Computed values

MnCo6Al5 in P-3m1 | r2SCAN | bulk modulus 189 GPa
post-perovskite CaRhO3 | PBEsol | bulk modulus 171 GPa
HoTiGe in P4/nmm | LDA | bulk modulus 103 GPa
wurtz-stannite Cu2MgSiSe4 | r2SCAN+rVV10 | bulk modulus 68 GPa
CaY3 in P-6m2 | r2SCAN | bulk modulus 33 GPa
beta-PbTeO3 | r2SCAN+rVV10 | bulk modulus 44 GPa
Ta5Al3B in P6_3/mcm | r2SCAN | bulk modulus 195 GPa
SrBi3 in Pm-3m | r2SCAN | bulk modulus 46 GPa